DFT results

VS2 (vanadium disulfide), two-dimensional (2D) nanosheet, in-plane strain: +2%, biaxial / DFT-PBE / largest spin moment on one atom 0.931 μB / energy relative to the unstrained cell 8.682 meV/atom / mean in-plane stress, positive in tension 2.432 N/m